{"compound": "La3MgCo3C3", "space_group": "Pmmm", "method": "DFT-r2SCAN", "net magnetic moment [μB per atom]": 0.00}
{"compound": "SrLaVTcO6", "space_group": "P2_1, no. 4", "method": "DFT-r2SCAN", "net magnetic moment [μB per atom]": 0.10}
{"compound": "Li3MnH6", "space_group": "P2_1/c, no. 14", "method": "DFT-r2SCAN", "net magnetic moment [μB per atom]": 0.20}
{"compound": "BaPtBi", "space_group": "P-6m2, no. 187", "method": "DFT-r2SCAN", "net magnetic moment [μB per atom]": 0.00}